Computed values

As2Ge3Se6(0001) surface [#166], top layer Se, then As, from the bulk band edges by HSE06 → conduction band minimum below the vacuum level 4.27 eV
CdCl4Na2(010) surface [#55], top layer Cl, then Na, from the bulk band edges by r²SCAN → conduction band minimum below the vacuum level 2.74 eV
CCsFO3Pb(0001) surface [#187], top layer CsF, then PbCO3, from the bulk band edges by HSE06 → conduction band minimum below the vacuum level -0.65 eV
SrCo(AsO4)(OH) [P212121], (110) surface, ending in O over O, Sr and AsO2, from the bulk band edges by r2SCAN+U → conduction band minimum below the vacuum level 3.19 eV
Ca2NiO6Ru(001) surface [#12], top layer O, then Ca, from the bulk band edges by r²SCAN → conduction band minimum below the vacuum level 4.46 eV
hexagonal La2O3 [P-3m1], (01-11) surface, ending in O over La, from the bulk band edges by HSE06 → conduction band minimum below the vacuum level 0.62 eV; vs observed: La2O3 (P-3m1): electron affinity 1.9 eV
AgAsS(100) surface [#62], top layer Ag, then S, from the bulk band edges by r²SCAN → conduction band minimum below the vacuum level 4.56 eV
HgSe4Zn3(010) surface [#31], top layer HgZnSe, then Se, from the bulk band edges by HSE06 → conduction band minimum below the vacuum level 4.42 eV
SSe3Sn2(-111) surface [#2], top layer 2 Se, then 2 Sn, from the bulk band edges by r2SCAN+rVV10 → conduction band minimum below the vacuum level 5.56 eV
FeO6PdTe(110) surface [#102], top layer half a layer of O, then 3 O, from the bulk band edges by r²SCAN → conduction band minimum below the vacuum level 7.05 eV
FSSm(100) surface [#129], top layer half a layer of FSSm, then FSSm, from the bulk band edges by HSE06 (remark: 4f levels left out) → conduction band minimum below the vacuum level 3.90 eV
CuFNbO3(010) surface [#2], top layer O, then Cu, from the bulk band edges by r²SCAN → conduction band minimum below the vacuum level 5.60 eV